{"formula": "Ga2GeSe", "sg": "I-42d", "xc": "r2SCAN", "bulk modulus K [GPa]": 60}
{"formula": "Mg2YIn3", "sg": "Cmmm", "xc": "PET-OMAD-S (machine-learned potential)", "bulk modulus K [GPa]": 50}